Simulation summary

crystal, symmetry, theory, result
ordered Ba₀.₅Sr₀.₅, Cmmm, DFT (r2SCAN), 11 component of the elastic stiffness tensor in Voigt notation 14.0 GPa; 12 component of the elastic stiffness tensor in Voigt notation 9.2 GPa; 13 component of the elastic stiffness tensor in Voigt notation 8.5 GPa; 22 component of the elastic stiffness tensor in Voigt notation 19.1 GPa; 23 component of the elastic stiffness tensor in Voigt notation 2.4 GPa; 33 component of the elastic stiffness tensor in Voigt notation 19.9 GPa
NdSb, P4/mmm, r²SCAN+rVV10, interband ε_2 at 3 eV 15; interband ε_2 at 5 eV 8.4
Mg₃InGa₈, P3m1, DFT (r2SCAN), mean atomic volume 19.1 Å^3/atom
V2Si2O7, P-1, r²SCAN+U shifted to the HSE06 gap, direct absorption edge (α = 1 μm⁻¹) 3.35 eV; calculated E_onset − E_g 0.10 eV; direct absorption edge (α = 10 μm⁻¹) 5.40 eV; direct absorption coefficient at 589 nm 0.00 per μm; ideal solar cell efficiency for a 0.5 μm thick absorber with direct absorption only 2.0 %
C₄H₁₀N₁₀O₈P₂Zn₃, C2/c, r²SCAN+rVV10, ΔE_hull 44 meV per atom; cohesive energy 4.59 eV per atom; density ρ 2.73 g/cm3
C₁₂H₁₆F₆O₆, P2₁2₁2, r²SCAN with spin–orbit coupling, spin-orbit-induced spin splitting in the valence band 0.00 meV; conduction-band spin splitting Δ_c 0.00 meV
C9H9NO4, P-1, r²SCAN+rVV10, B_0 12 GPa
Ta2Fe3Sn, P63/mmc, DFT (r2SCAN), G-modulus 74.7 GPa; Young's modulus 195 GPa; lateral contraction ratio ν 0.31; density ρ 12 g/cm3; modulus of hydrostatic compression 168 GPa; A_U 0.26
La3Pd2Al9, Immm, DFT (r2SCAN), E_f -0.63 eV per atom
Ag₅CuSe₄, Immm, DFT (r2SCAN), interband ε_2 at 3 eV 10; interband ε_2 at 5 eV 7.2
GdMn12, Imm2, DFT (r2SCAN), 44 component of the elastic stiffness tensor in Voigt notation 63.7 GPa; 55 component of the elastic stiffness tensor in Voigt notation 65.7 GPa; 66 component of the elastic stiffness tensor in Voigt notation 41.6 GPa
Ta₄Nb₄Au, I4/mmm, DFT (r2SCAN), interband ε_2 at 0.5 eV 113; interband ε_2 at 0.75 eV 69; interband ε_2 at 1 eV 53; interband ε_2 at 1.25 eV 38; interband ε_2 at 1.5 eV 31; interband ε_2 at 2 eV 23